Computed values

When the complex formed by gallium incorporated on the hafnium sublattice and tantalum incorporated on the hafnium sublattice in ordered Hf₀.₅Zr₀.₅O₂ (Pc, monoclinic) (polar orthorhombic phase, Hf and Zr in alternate (001) planes, charge +1, spin 1/2, about C1 symmetry, nucleus: Zr with 7 O at 2.01 to 2.35 Å, 2.35 Å from the atom with the most spin) is calculated with DD-PBE0 on HSE06 geometries (remark: a lower, rearranged state exists; the isotropic part lacks core polarization), the anisotropic component (A∥ − A_iso)/2 of the ⁹¹Zr hyperfine tensor is -0.43 MHz.